{"formula": "4H-SiC", "sg": "P63mc", "case": "interstitial C, 4H polytype, charge -2, C1 symmetry", "xc": "RPBE at r2SCAN's lattice", "bond length r(C–C) in the defect center [Å]": 1.472}